DFT results

1. GeSe, isolated sheet, +1% uniaxial strain in its plane, at right angles to a shortest lattice vector: PBEsol resulting in-plane strain in the transverse direction -0.349 %
2. ruthenium platinum nickel germanide Ru2PtNiGe4 (No. 6), +2% uniaxial strain along [100]: PBEsol electronic DOS in a window of about ±0.4 eV centered on the Fermi energy 0.430 states/eV per atom, strain energy 2.799 meV/atom, uniaxial stress σ (positive in tension) 3.055 GPa